Computed values

Compound; Symmetry; System; Theory; Remark; Result
MnBa3N3(0001) slab; P6_3/m, No. 176; 13.6 Å slab; BLYP; -; "density of states within about 0.2 eV of the Fermi energy 0.476 states/eV per atom; DOS spin polarization near EF 65.78 %; maximum site-projected spin moment 1.090 Bohr magnetons"
Co2CaSiP(100) slab; I4mm, No. 107; 5.7 Å slab; GGA-PBEsol; -; density of states within about 0.2 eV of the Fermi energy 0.678 states/eV per atom
InNb5(110) slab; P4/mmm, No. 123; 7.2 Å slab; HSE06 hybrid DFT; -; density of states within about 0.2 eV of the Fermi energy 1.040 states/eV per atom
Pd2Ca3(101) slab; P4/mbm, No. 127; 14.5 Å slab; r2SCAN meta-GGA; -; density of states within about 0.2 eV of the Fermi energy 0.496 states/eV per atom
ZrCoNiZn; F-43m; (110) surface, 8.5 Å film; DFT-LDA; -; density of states within about 0.2 eV of the Fermi energy 0.714 states/eV per atom
MgScAu2Si2; P-6m2; (11-20) surface, 8.4 Å film; TM; -; density of states within about 0.2 eV of the Fermi energy 0.439 states/eV per atom
Au2V4CN(10-10) slab; P-3m1, No. 164; 5.0 Å slab; r2SCAN meta-GGA; doubtful; "density of states within about 0.2 eV of the Fermi energy 0.571 states/eV per atom; DOS spin polarization near EF 38.20 %; maximum site-projected spin moment 1.686 Bohr magnetons"
Zr5NO2; -; (110) thin film, about 10 Å thick, orientation given in the ordered crystal's axes, with sulfur in place of the outermost oxygen; GGA-PBEsol; -; density of states within about 0.2 eV of the Fermi energy 0.704 states/eV per atom
Cu2SnS3; Imm2; -; r2SCAN meta-GGA; -; density of states within about 0.2 eV of the Fermi energy 0.042 states/eV per atom
Ni3Mg; P6_3/mmc, No. 194; -; GGA-PBEsol; -; "density of states within about 0.2 eV of the Fermi energy 0.978 states/eV per atom; DOS spin polarization near EF -54.72 %; maximum site-projected spin moment 0.408 Bohr magnetons"
Ti4Ru5Si; P4/mmm; -; r²SCAN+SOC; -; density of states within about 0.2 eV of the Fermi energy 0.161 states/eV per atom
Cu4Ni4Pd(110) slab; I4/mmm, No. 139; 10.7 Å slab; DFT-LDA; -; "density of states within about 0.2 eV of the Fermi energy 1.471 states/eV per atom; DOS spin polarization near EF -53.80 %; maximum site-projected spin moment 0.503 Bohr magnetons"